Calculated properties

When K2HfO3 (Cmcm) is calculated with r2SCAN, the calculated energy gap is 4.2 eV.

We ran HSE06 on ZnGaOF3 (Pmn2_1) and found that its calculated energy gap is 4.5 eV.